First-principles data

formula	symmetry	method	remark	highest zone-center phonon [cm-1]
Zn3CdS2Te2	No. 6	PET-MAD-S 1.6 (machine-learned potential)	without LO-TO splitting	292